{"formula": "ordered Ta₀.₅Nb₀.₅", "case": "(010) film, ~14 Å thick ({110} of the parent cubic lattice), outermost Nb replaced by Hf", "xc": "DFT (PBEsol)", "mean distance to the nearest neighbour [Å]": 2.798, "height between the outermost atoms [Å]": 11.69, "distance from a replaced site to the nearest atom of the rest of the film [Å]": 2.837}
{"formula": "rutile GeO2", "sg": "P42/mnm", "case": "(110) surface, 15.9 Å film", "xc": "DFT (PBE)", "mean distance to the nearest neighbour [Å]": 1.876, "distance between the film's outermost nuclei [Å]": 15.24, "shortest distance between two atoms [Å]": 1.816}
{"formula": "Rh (rhodium)", "case": "(1 1 1) face, film 6.6 angstroms in thickness", "xc": "DFT (PBE)", "mean distance to the nearest neighbour [Å]": 2.658, "distance between the film's outermost nuclei [Å]": 4.300, "shortest distance between two atoms [Å]": 2.658}
{"formula": "L10 CoPt(1 1 0) surface", "sg": "P4/mmm", "case": "film 9.4 angstroms in thickness", "xc": "DFT (PBEsol)", "mean distance to the nearest neighbour [Å]": 2.568, "distance between the film's outermost nuclei [Å]": 7.476, "shortest distance between two atoms [Å]": 2.547}
{"formula": "purple plague (AuAl₂)", "case": "(1 1 0) face, film 8.6 angstroms in thickness", "xc": "DFT (PBE)", "mean distance to the nearest neighbour [Å]": 2.626, "distance between the film's outermost nuclei [Å]": 6.624, "shortest distance between two atoms [Å]": 2.596}
{"formula": "BO₂N", "sg": "Pmm2", "case": "sheet, 2L", "xc": "PBE+D3(BJ)", "mean distance to the nearest neighbour [Å]": 1.442, "height between the outermost atoms [Å]": 8.186, "mean spacing of the layers [Å]": 5.559}
{"formula": "InSb (indium antimonide)", "case": "(110) film, thickness ≈ 9 Å, P substituted for the outermost Sb", "xc": "DFT (PBEsol)", "mean distance to the nearest neighbour [Å]": 2.634, "height between the outermost atoms [Å]": 6.775, "distance from a replaced site to the nearest atom of the rest of the film [Å]": 2.547}
{"formula": "Ag (silver)", "case": "(001) film, thickness ≈ 10 Å, Ti substituted for the outermost Ag", "xc": "DFT (PBEsol)", "mean distance to the nearest neighbour [Å]": 2.846, "height between the outermost atoms [Å]": 8.042, "distance from a replaced site to the nearest atom of the rest of the film [Å]": 2.840}
{"formula": "Y₄InN₅(0 1 0) surface", "sg": "Immm", "case": "film 7.3 angstroms in thickness", "xc": "DFT (PBEsol)", "mean distance to the nearest neighbour [Å]": 2.342, "distance between the film's outermost nuclei [Å]": 4.799, "shortest distance between two atoms [Å]": 2.310}
{"formula": "FeNiB₂(1 0 0) surface", "sg": "Pmn2₁", "case": "film 7.7 angstroms in thickness", "xc": "DFT (PBE)", "remark": "doubtful", "mean distance to the nearest neighbour [Å]": 1.937, "distance between the film's outermost nuclei [Å]": 6.181, "shortest distance between two atoms [Å]": 1.789}
{"formula": "MnFe(1 1 0) surface", "sg": "P4/mmm", "case": "film 8.6 angstroms in thickness", "xc": "DFT (PBEsol)", "remark": "doubtful", "mean distance to the nearest neighbour [Å]": 2.371, "distance between the film's outermost nuclei [Å]": 6.753, "shortest distance between two atoms [Å]": 2.344}
{"formula": "NbAlN₂(11-20) surface", "sg": "P-3m1", "case": "film 5.8 angstroms in thickness", "xc": "DFT-LDA", "mean distance to the nearest neighbour [Å]": 1.953, "distance between the film's outermost nuclei [Å]": 4.610, "shortest distance between two atoms [Å]": 1.882}
{"formula": "6R-calcium disilicide(11-20) surface", "case": "film 9.7 angstroms in thickness", "xc": "DFT (PBE)", "mean distance to the nearest neighbour [Å]": 2.553, "distance between the film's outermost nuclei [Å]": 8.241, "shortest distance between two atoms [Å]": 2.283}
{"formula": "Bi2Sb2S3Te3", "sg": "Cm", "case": "sheet, 2 layers", "xc": "PBE+D3(BJ)", "mean distance to the nearest neighbour [Å]": 2.798, "height between the outermost atoms [Å]": 17.07, "mean spacing of the layers [Å]": 9.691}
{"formula": "rhombohedral Bi", "sg": "R-3m", "case": "(0001) surface, 19.2 Å film", "xc": "DFT-LDA", "mean distance to the nearest neighbour [Å]": 3.054, "distance between the film's outermost nuclei [Å]": 17.05, "shortest distance between two atoms [Å]": 3.052}
{"formula": "thortveitite (scandium disilicate)", "sg": "C2/m", "case": "(1 1 0) face, film 10.2 angstroms in thickness", "xc": "DFT (PBEsol)", "mean distance to the nearest neighbour [Å]": 1.718, "distance between the film's outermost nuclei [Å]": 9.272, "shortest distance between two atoms [Å]": 1.626}
{"formula": "zinc-blende aluminum phosphide(1 1 0) surface", "case": "film 7.8 angstroms in thickness", "xc": "DFT (PBE)", "mean distance to the nearest neighbour [Å]": 2.349, "distance between the film's outermost nuclei [Å]": 6.235, "shortest distance between two atoms [Å]": 2.339}
{"formula": "W₃Ge₂Si₄(0 0 1) surface", "sg": "C2/m", "case": "film 13.5 angstroms in thickness", "xc": "DFT (PBEsol)", "mean distance to the nearest neighbour [Å]": 2.558, "distance between the film's outermost nuclei [Å]": 12.68, "shortest distance between two atoms [Å]": 2.493}
{"formula": "Ga3P2As", "sg": "I-4m2", "case": "(100) surface, 7.7 Å film", "xc": "DFT-LDA", "mean distance to the nearest neighbour [Å]": 2.331, "distance between the film's outermost nuclei [Å]": 6.333, "shortest distance between two atoms [Å]": 2.302}
{"formula": "BaCu₂As₂", "case": "(101) film, thickness: approx. 8 Å, indexing: ordered cell, substitution: P for outermost As", "xc": "DFT (PBEsol)", "mean distance to the nearest neighbour [Å]": 2.483, "height between the outermost atoms [Å]": 6.293, "distance from a replaced site to the nearest atom of the rest of the film [Å]": 2.230}
{"formula": "In₂AlN₃(1 0 0) surface", "sg": "Cmc2₁", "case": "film 15.4 angstroms in thickness", "xc": "DFT (PBE)", "mean distance to the nearest neighbour [Å]": 1.986, "distance between the film's outermost nuclei [Å]": 13.49, "shortest distance between two atoms [Å]": 1.891}
{"formula": "TaNbCN(1 0 0) surface", "sg": "Imm2", "case": "film 4.5 angstroms in thickness", "xc": "DFT (PBE)", "mean distance to the nearest neighbour [Å]": 2.106, "distance between the film's outermost nuclei [Å]": 2.810, "shortest distance between two atoms [Å]": 2.037}
{"formula": "ScCu₂GaO₄(11-20) surface", "sg": "P-3m1", "case": "film 4.6 angstroms in thickness", "xc": "r2SCAN meta-GGA", "mean distance to the nearest neighbour [Å]": 1.851, "distance between the film's outermost nuclei [Å]": 3.078, "shortest distance between two atoms [Å]": 1.806}
{"formula": "Nb₂MoCN₂(11-20) surface", "sg": "P-6m2", "case": "film 4.4 angstroms in thickness", "xc": "DFT (PBE)", "mean distance to the nearest neighbour [Å]": 2.088, "distance between the film's outermost nuclei [Å]": 2.853, "shortest distance between two atoms [Å]": 2.010}